Calculated properties

According to r2SCAN, O$_\text{N}$ (next to 6 Zr) in N$_{5}$NbZr$_{4}$ in No. 12 (20% O substitution) has an average DOS within approximately ±0.4 eV of the Fermi level of 0.319 states/eV per atom. At the r²SCAN+rVV10 level, a neutral Zr vacancy (site 2 of 3) in Zr3NbN4 in I4/mmm (32-atom cell) shows an average DOS within approximately ±0.4 eV of the Fermi level of 0.389 states/eV per atom. At the optB88-vdW level, a sheet of NbSSe (under +1% of biaxial strain in its plane) (remark: doubtful) shows an average DOS within approximately ±0.4 eV of the Fermi level of 0.712 states/eV per atom. According to r2SCAN, Li$_{2}$MgPb in No. 225 (remark: doubtful) has an average DOS within approximately ±0.4 eV of the Fermi level of 0.194 states/eV per atom. According to PBE+D3(BJ), MoTe$_{4}$W in No. 6 has an average DOS within approximately ±0.4 eV of the Fermi level of 0.333 states/eV per atom. According to PBE, Pd5Pt7Zn2Al2 in I-42m has an average DOS within approximately ±0.4 eV of the Fermi level of 0.747 states/eV per atom. According to rVV10, S$_{3}$Se$_{4}$Ta$_{2}$TeW$_{2}$ in No. 156 has an average DOS within approximately ±0.4 eV of the Fermi level of 0.428 states/eV per atom and a ΔE$_{mix}$ vs. P3m1 W$_{2}$Ta$_{2}$S$_{3}$Se$_{5}$ and P3m1 W$_{2}$Ta$_{2}$S$_{3}$Te$_{5}$ of 9.801 meV per atom. At the PBEsol level, Zr$_\text{Th}$ in BiSeTh in No. 129 (sublattice concentration 1/8) (remark: doubtful) shows an average DOS within approximately ±0.4 eV of the Fermi level of 0.634 states/eV per atom. At the r²SCAN+D3(BJ) level, La$_{3}$Li$_{3}$Si$_{4}$ in No. 38 shows an average DOS within approximately ±0.4 eV of the Fermi level of 0.522 states/eV per atom. At the r2SCAN level, Ni$_\text{Se}^{0}$ in nickel diselenide in No. 205 (24-atom supercell) shows an average DOS within approximately ±0.4 eV of the Fermi level of 0.680 states/eV per atom. According to PBEsol, a neutral Cu-on-Zn antisite in CuZn in R-3m (32-atom cell) has an average DOS within approximately ±0.4 eV of the Fermi level of 0.280 states/eV per atom. At the PBE level, P$_\text{N}$ (next to 3 Hf and 3 Ti) in CHf$_{2}$N$_{3}$Ti$_{2}$ in No. 166 (16.7% P substitution) shows an average DOS within approximately ±0.4 eV of the Fermi level of 0.323 states/eV per atom. At the r2SCAN level, GeNiPtSi in No. 6 shows an average DOS within approximately ±0.4 eV of the Fermi level of 0.318 states/eV per atom. According to r2SCAN, HfZr3CN3 in I4mm has an average DOS within approximately ±0.4 eV of the Fermi level of 0.260 states/eV per atom. At the WC level, O$_\text{i}^{0}$ in epsilon-dititanium nitride (24-atom supercell) shows an average DOS within approximately ±0.4 eV of the Fermi level of 0.526 states/eV per atom. According to optB88-vdW, Hf2CN in P4/mmm has an average DOS within approximately ±0.4 eV of the Fermi level of 0.227 states/eV per atom, a maximum zone-centre phonon frequency ω$_{max}$ of the modelled cell of 568.1 1/cm and a ΔE$_{mix}$ vs. Fm$\bar{3}$m HfC and Fm$\bar{3}$m HfN of -64.05 meV per atom.